When the etch step F2(g) → F (on the site's neighbour Ge and a further Ge) + F (on the site's own Ge), with the surface's Ge-Ge parted (the first reaction of F2 near the Ge-Ge back bond of (*Ge)3GeF) on Ge(111), with one H on each top Ge atom (1.25 nm² cell) is calculated with r2SCAN+rVV10, the ZPE correction to the reaction energy (separated reactants → product) is 0.04 eV.
When the reaction N-MoCl4* + NH3 → N-MoCl3(NH2)* + HCl (co-reactant's ligand exchange; following N-H* + MoCl5 → N-MoCl4* + HCl; the grafted Mo is bonded to one N of the surface; one surface proton has also moved) on β-Si3N4(0001) with 6.0 NH2 and 6.0 NH per nm² (1.50 nm² cell) is calculated with r2SCAN+rVV10 (remark: other bonds change too), the change in the reaction energy on including ZPE, for separated reactants going to separated products is -0.07 eV.
We ran r2SCAN+rVV10 on the reaction 2 P (top layer) → P2(g) + a dimer vacancy (desorption of a group V dimer) at the two atoms of one dimer (bare P and bare P) on clean Si(001)-2×1, strained by −3.0% in its plane, with its top layer of P (2.22 nm² cell) (remark: for the first to leave a perfect terrace) and found that its zero-point energy correction to the reaction energy to the separated products is -0.10 eV.
When the etch step *NbO + *Cl → NbOCl(g) (the Nb is an adatom, and takes Cl from the terrace) on Nb(110) with 0.8 Cl per nm² on its terrace (1.23 nm² cell) is calculated with r2SCAN+rVV10 (remark: the open-shell product is less sure), the zero-point correction to the reaction energy to the separated products is -0.04 eV.
We ran r2SCAN+rVV10 on the reaction O-Hf(NEtMe)3* + AcOH → O-Hf(NEtMe)2(OAc)* + HNEtMe (co-reactant's ligand exchange; following O-H* + Hf(NEtMe)4 → O-Hf(NEtMe)3* + HNEtMe; the grafted Hf is bonded to one O and one OH of the surface) on silanol-terminated SiO2(101) in the α-cristobalite structure, αOH = 4.9 OH/nm² (single silanols only) (surface cell area 1.63 nm²) (remark: other bonds change too) and found that its change in the reaction energy on including ZPE, for separated reactants going to separated products is 0.07 eV.
We ran r2SCAN+rVV10 on the reaction SiHSiH3(g) + H* → SiH2(SiH3)* (insertion in a surface bond) at a surface Si atom at a step's edge on H/Si(001)-(2×1) with unrebonded SB-type steps (surface cell area 4.73 nm²) (remark: a structure isn't fully relaxed) and found that its zero-point energy correction to the reaction energy from the separated reactants to the product is 0.13 eV.
When the etch step F2(g) → 2 F (together on 1 Hf) (F2 breaking its F-F bond) on amorphous HfO2 with an unpassivated surface (surface unit cell of 1.19 nm²) is calculated with r2SCAN+rVV10 (remark: one patch of a glass that a learned potential made), the zero-point energy correction to the reaction energy, from separated reactants to product is 0.08 eV.
We ran r2SCAN+rVV10 on the reaction SiH3* → SiH2* + H* (decomposition of an adsorbed fragment; the group's H moves to a surface Si atom that is three or more bonds from its site, and its Si atom bonds to a surface Ge atom that is bonded to its site) at the two atoms of one dimer (Si-SiH3 and Ge-H) on otherwise clean Si(001)-2×1 (2.36 nm² cell) (remark: a bare dimer is flat rather than buckled in some state) and found that its ZPE contribution to the reaction energy ΔE is 0.00 eV.
We ran r2SCAN+rVV10 on the etch step *Al + *OH + HF(g) + NH3(g) → *Al-F + H2O(g) + NH3(g) (HF turning OH into H2O, with NH3 as the proton's relay) on AlN(0001), with OH on three in four of the top Al atoms and H2O on the rest (1.00 nm² cell) (remark: other bonds change too; the polar slab has an unscreened field; the surface is metastable, as it has a lower form) and found that its ZPVE term in ΔEr (sep. reactants → sep. products) is 0.00 eV.
When the reaction Sc-O + H2O → Sc-OH + H-O of one molecule with one Sc-O bond in amorphous Sc2O3 (at one 2.11 Å bond picked for a low transition state and for a low product, with the attacked Sc bonded to 6 O, and the leaving O to 4 Sc at angles of 101°, 104° and 113° to the bond) is calculated with r2SCAN+rVV10 (remark: a learned potential made the glass; other bonds change too; the attacked bond doesn't fully break), the zero-point contribution to the energy of reaction (referenced to the isolated molecule and pristine glass) is 0.08 eV.
We ran r2SCAN+rVV10 on the reaction Zn(C2H5)2(g) → ZnC2H5* + C2H5* (dissociative adsorption; ZnC2H5 goes to the N atom and C2H5 to the Ga atom) at two top atoms that surface each other across a trough (bare Ga and bare N) on clean GaN(10-10) (1.32 nm² cell) and found that its zero-point energy correction to the reaction energy from the separated reactants to the product is 0.02 eV.
When the reaction Te (adatom) + Sb (top layer) → Te (top layer) + Sb (adatom) (an adatom's exchange into the top layer) on clean GaSb(110) (1.58 nm² cell) is calculated with r2SCAN+rVV10, the ZPE contribution to the reaction energy ΔE is 0.00 eV.
When the reaction O-H* + BCl3 → O-BCl2* + HCl (first ligand exchange) on a-InGaZnO4 surface with an areal OH density of 6.9 × 10¹⁴ cm⁻² (1.16 nm² surface cell) is calculated with r2SCAN+rVV10 (remark: one patch of a glass that a learned potential made; other bonds change too), the reaction zero-point energy change ΔZPE (infinitely separated reactants to infinitely separated products) is -0.09 eV.
When the etch step HCl(g) → Cl (on 1 Sn) + H (on 1 O) (HCl splitting its H-Cl bond, starting over Sn and O) on clean rutile-type SnO2(110) (1.29 nm² supercell) is calculated with r2SCAN+rVV10 (remark: sensitive to the slab's thickness), the ZPE correction to the reaction energy (separated reactants → product) is 0.15 eV.
We ran r2SCAN+rVV10 on the ligand transfer O* + SOCl2 → O-SOCl* + Cl*, which hands Cl to a top W atom (originally bonded to 5 O) on clean (001) facet of m-WO3 (surface unit cell of 1.08 nm²) (remark: other bonds change too) and found that its zero-point energy correction to the reaction energy, from separated reactants to product is 0.05 eV.
We ran r2SCAN+rVV10 on the etch step HBr(g) → Br (on 2 Sr) + H (on 1 O) (HBr splitting its H-Br bond, starting over Sr and O) on pristine SrO-terminated (001) facet of SrTiO3 in its tetragonal phase (surface unit cell of 1.21 nm²) and found that its zero-point energy correction to the reaction energy, from separated reactants to product is 0.16 eV.
We ran r2SCAN+rVV10 on the ligand transfer F* + Al(CH3)3 → CH3* + AlF(CH3)2, which hands CH3 to a top Li atom (originally bonded to 5 F) on LiF (100) (surface unit cell of 1.18 nm²) (remark: the ligand ends on another atom) and found that its zero-point correction to ΔEr, non-interacting reactants to non-interacting products is -0.02 eV.
When the reaction Si-C + NH3 → Si-NH2 + H-C of one molecule with one Si-C bond in hydrogen-free a-SiOC containing 9 at.% carbon (Si42C10O64 cell) (at one 1.96 Å bond picked for a low product, with the attacked Si bonded to 3 O and 1 C, and the leaving C to 4 Si at angles of 105°, 106° and 127° to the bond) is calculated with r2SCAN+rVV10 (remark: the glass is a bond-switching model), the zero-point contribution to the energy of reaction (referenced to the isolated molecule and pristine glass) is 0.11 eV.
We ran r2SCAN+rVV10 on the ligand transfer O* + MoF6 → O-MoF5* + F*, which hands F to a top Al atom (originally bonded to 3 O) on pristine α-Al2O3(0001) (surface unit cell of 1.37 nm²) (remark: other bonds change too) and found that its zero-point energy correction to the reaction energy, from separated reactants to product is 0.01 eV.
When the reaction MoOCl4 → MoOCl3* + Cl* (dissociative adsorption) on uncovered Ir(111) surface (surface cell area 1.02 nm²) is calculated with r2SCAN+rVV10, the zero-point energy correction to the reaction energy from the separated reactants to the product is 0.01 eV.
When the reaction Si-H + H2 → Si-H + H2 of one molecule with one Si-H bond in a-Si:H with C_H = 10 at.% (simulation cell: H12Si108) (at one 1.49 Å bond picked for a low transition state, with the attacked Si bonded to 2 H and 2 Si, and the leaving H to 1 Si) is calculated with r2SCAN+rVV10 (remark: a learned potential made the glass; some cells of the glass have a lower form; an exchange, so it measures only a rearrangement of the glass), the vibrational zero-point term in the reaction energy (starting from the free molecule and the gas-free glass, ending with the by-product as free gas) is 0.00 eV.
When the reaction SiH2* → SiH* + H* (further dissociation; following SiH4 → SiH3* + H* and then SiH3* → SiH2* + H*; the grafted Si is bonded to three Ru of the surface) on uncovered Ru(0001) surface (surface cell area 1.01 nm²) is calculated with r2SCAN+rVV10 (remark: a ligand had already left the adsorbed group, unlike in the equation; the starting fragment isn't quite the equation's), the ZPE contribution to the reaction energy ΔE is -0.03 eV.
When the reaction GeH4(g) → GeH3* + H* (dissociative adsorption) at two neighbouring top atoms (bare Si and bare Si) on otherwise H-covered (0001) surface of 4H-SiC (surface cell area 0.98 nm²) is calculated with r2SCAN+rVV10 (remark: its electronic state is in doubt; other bonds change too), the zero-point energy correction to the reaction energy from the separated reactants to the product is 0.04 eV.
We ran r2SCAN+rVV10 on the reaction Si-N + H2 → Si-H + H-N of one molecule with one Si-N bond in a-Si2N2O (single representative site, d(Si–N) = 1.73 Å, attacked Si coordination: 1 O + 3 N, leaving N coordination: 3 Si, ∠Si–N–Si = 86° and 119° to the breaking bond) (remark: a learned potential made the glass; the attacked bond doesn't fully break) and found that its zero-point contribution to the energy of reaction (referenced to the isolated molecule and pristine glass) is 0.33 eV.
We ran r2SCAN+rVV10 on the etch step *RhF2 + *F → RhF3(g) (the Rh is an adatom, and takes F from the terrace) on Rh(111) + 1.0 F nm⁻² (terrace) (surface unit cell of 0.99 nm²) (remark: a structure isn't fully relaxed; r2SCAN+rVV10's magnetism here may be an artefact; the open-shell product is less sure) and found that its zero-point correction to the reaction energy to the separated products is -0.02 eV.
When the etch step HBr(g) → Br (on 1 Mg) + H (on 1 O) (HBr splitting its H-Br bond, starting over Mg and O) on bare MgO(100) surface (surface unit cell of 1.41 nm²) is calculated with r2SCAN+rVV10, the zero-point energy correction to the reaction energy, from separated reactants to product is 0.14 eV.
We ran r2SCAN+rVV10 on the reaction Si-O + NH3 → Si-NH2 + H-O of one molecule with one Si-O bond in a-MgSiO3 (for cleavage of one typical 1.62 Å bond between the Si under attack (bound to 4 O) and the departing O (bound to 1 Si and 3 Mg, at 80°, 128° and 139° to that bond)) (remark: a learned potential made the glass; other bonds change too; includes a settling of the glass itself; counted from a lower form of the glass) and found that its zero-point contribution to the energy of reaction (referenced to the isolated molecule and pristine glass) is 0.15 eV.
We ran r2SCAN+rVV10 on the reaction La-O + HF → La-F + H-O of one molecule with one La-O bond in a-La2Si2O7 (one representative bond of length 2.46 Å between the attacked La (bound to 6 O) and the departing O (bound to 1 Si and 2 La, at 120° and 132° to the bond)) (remark: a learned potential made the glass; other bonds change too; the molecule falls apart with no barrier) and found that its zero-point contribution to the energy of reaction (referenced to the isolated molecule and pristine glass) is 0.11 eV.